Calculations on tetragonal Sr2Ir2AlSi (P4mm) (-3% biaxial strain in the (001) plane) with HSE12 yield an electronic DOS in a window of about ±0.2 eV centered on the Fermi energy of 0.502 states/eV per atom. Calculations on trigonal SnSi6C (P3m1) with PET-OMat-S (machine-learned potential) yield a min. optical phonon freq. at Γ (imag. as negative) of 64.21 1/cm. Calculations on TiCo2Al2 (I4/mmm) (at 6 GPa) with PBEsol+DMFT yield a theoretical band-gap energy of 0.00 eV. Calculations on monoclinic LiCuIn2Te3Se (Cm) with HSE06 hybrid DFT yield a volume per atom of 30.0 Å^3/atom. Calculations on tetragonal AlSb (P4_2/mnm) with DFT-LDA yield a theoretical band-gap energy of 0.72 eV. Experimentally, AlSb (sphalerite, F-43m) has a band gap of 1.58 eV (300 K, indirect). Calculations on Cd6HgSe3Te4 (R3m) with HSE06 hybrid DFT yield an E_f of -0.60 eV/atom. Calculations on trigonal Ba3SrNb2O9 (P-3m1) (-4.5% biaxial strain in the (10-10) plane) with r2SCAN meta-GGA yield a min. optical phonon freq. at Γ (imag. as negative) of -121.1 1/cm. With DFT (PBEsol), we obtain for rhombohedral Al2PSb (R-3m) a K0 of 83 GPa.